DFT results

| Formula | Symmetry | Case | Theory | Remark | Result |
|---|---|---|---|---|---|
| CCeMo2Si2 | P4/mmm, tetragonal | - | PW91 | doubtful | D(E) averaged from about 0.2 eV below to about 0.2 eV above EF 0.783 states/eV per atom |
| Ni4N | P-43m | +2% biaxial strain in the (001) plane, other dimensions held | DFT-PBE | - | D(E) averaged from about 0.2 eV below to about 0.2 eV above EF 0.975 states/eV per atom; energy difference ΔE with respect to the unstrained lattice 9.147 meV per atom; average in-plane normal stress (+ tensile, − compressive) 6.396 GPa |
| CN4Ta4V | Cm, monoclinic | +3% [001] uniaxial strain | DFT-PBEsol | - | D(E) averaged from about 0.2 eV below to about 0.2 eV above EF 0.386 states/eV per atom |
| Cu3Pt | Fm-3m, cubic | - | DFT-r2SCAN | - | D(E) averaged from about 0.2 eV below to about 0.2 eV above EF 0.296 states/eV per atom; mean Fermi velocity ⟨vF⟩ 8.178 10⁵ m/s |
| CoMoSi | P-62m, hexagonal | -1.5% [11-20] uniaxial strain | DFT (LDA) | - | D(E) averaged from about 0.2 eV below to about 0.2 eV above EF 1.186 states/eV per atom |
| AgIn2 | I4/mmm, tetragonal | at 1 GPa | DFT-r2SCAN | - | D(E) averaged from about 0.2 eV below to about 0.2 eV above EF 0.405 states/eV per atom; mean Fermi velocity ⟨vF⟩ 12.05 10⁵ m/s |
| TiRuP | P-62m | on the lattice of ScRuP | DFT-PBE | - | D(E) averaged from about 0.2 eV below to about 0.2 eV above EF 0.945 states/eV per atom |
| Ru3Si3VZr2 | Amm2, orthorhombic | biaxially strained by +1% in the (001) plane | DFT-PBEsol | - | D(E) averaged from about 0.2 eV below to about 0.2 eV above EF 0.639 states/eV per atom; spin polarisation in the vicinity of the Fermi level 18.45 %; maximum local spin moment 0.866 μ_B; energy difference ΔE with respect to the unstrained lattice 3.014 meV per atom; average in-plane normal stress (+ tensile, − compressive) 3.488 GPa |
| CaCuGeSe3 | P-6, hexagonal | - | DFT-r2SCAN | - | D(E) averaged from about 0.2 eV below to about 0.2 eV above EF 0.298 states/eV per atom |
| BrLiNV | P-6m2, hexagonal | - | PBE+D3(BJ) | - | D(E) averaged from about 0.2 eV below to about 0.2 eV above EF 0.420 states/eV per atom; spin polarisation in the vicinity of the Fermi level -3.88 %; maximum local spin moment 0.804 μ_B |
| MnFePtNi5 | Pmm2 | - | DFT-r2SCAN | - | D(E) averaged from about 0.2 eV below to about 0.2 eV above EF 0.458 states/eV per atom; spin polarisation in the vicinity of the Fermi level -37.11 %; maximum local spin moment 3.692 μ_B |
| MoNb2S8W | - | 2D sheet | DFT-PBE | - | D(E) averaged from about 0.2 eV below to about 0.2 eV above EF 0.467 states/eV per atom |